Calculated properties

With r2SCAN, we obtain for orthorhombic As2GeK2 in Ibam, no. 72 a ΔE for the lowest-energy site swap of two unlike atoms of 1.68 eV.
With r2SCANh, we obtain for hexagonal LaNaSn in P6_3/mmc, no. 194 (elements: metals) a ΔE for the lowest-energy site swap of two unlike atoms of 1.47 eV.
Calculations on tetragonal CuGe2Hf in P4/nmm, no. 129 with r2SCAN yield a ΔE for the lowest-energy site swap of two unlike atoms of 1.35 eV.
With r2SCAN, we obtain for Ca3Al3N5 in P-1 a ΔE for the lowest-energy site swap of two unlike atoms of 2.77 eV.
Calculations on tetragonal Fe11Ir5 in P4/mmm, no. 123 with r2SCAN yield a ΔE for the lowest-energy site swap of two unlike atoms of 0.05 eV.
With r2SCAN, we obtain for hexagonal InLu3 in P6_3/mmc, no. 194 a ΔE for the lowest-energy site swap of two unlike atoms of 0.97 eV.
Calculations on monoclinic CdCu2GeSSe3 in Cm, no. 8 with HSE06 yield a ΔE for the lowest-energy site swap of two unlike atoms of 0.35 eV.
Calculations on chalcopyrite As2MgSn with r2SCAN yield a ΔE for the lowest-energy site swap of two unlike atoms of 0.79 eV.
With r2SCAN, we obtain for MnP-type palladium monosilicide a ΔE for the lowest-energy site swap of two unlike atoms of 1.82 eV.
Calculations on cation-ordered rocksalt trilithium niobate with r2SCAN yield a ΔE for the lowest-energy site swap of two unlike atoms of 2.24 eV.
Calculations on RhPt3 in I4/mmm with r2SCAN yield a ΔE for the lowest-energy site swap of two unlike atoms of 0.03 eV.
With r2SCAN, we obtain for tetragonal Ag6CaSi2 in P4/mmm, no. 123 a ΔE for the lowest-energy site swap of two unlike atoms of 0.94 eV.
With r2SCAN, we obtain for orthorhombic zirconium disilicide in Cmcm, no. 63 a ΔE for the lowest-energy site swap of two unlike atoms of 3.83 eV.
Calculations on orthorhombic BaLiSb in Pnma, no. 62 (elements: metals) with r2SCAN yield a ΔE for the lowest-energy site swap of two unlike atoms of 1.63 eV.
With r2SCAN, we obtain for TlAgS2 in I-42d a ΔE for the lowest-energy site swap of two unlike atoms of 0.69 eV.
With r2SCAN, we obtain for La5Ru3Ga2 in I213 a ΔE for the lowest-energy site swap of two unlike atoms of 0.98 eV.